First-principles data

Sc$_{2}$InN$_{3}$ (space group P$\bar{3}$m1) / DFT-PBEsol / heat of formation: -1.29 eV per atom
TaVSe$_{2}$S$_{2}$, sheet, keeping the TaSnSe$_{2}$S$_{2}$ lattice / PW91 / work function φ: 5.32 eV
Sn$_{3}$ZrPtS$_{7}$ (space group I4mm), keeping the Pb$_{3}$ZrPtS$_{7}$ lattice / DFT-PBEsol / mean nearest-neighbour (NN) spacing: 2.455 angstrom / Sn-site bond distance averaged over the first neighbor shell: 2.965 angstrom
IrAl$_{2}$ (space group P4/mmm) / DFT-PBEsol / N(E) within ~0.2 eV of E$_{F}$: 0.306 states/eV per atom / average band velocity magnitude at E$_{F}$: 8.830 10⁵ m/s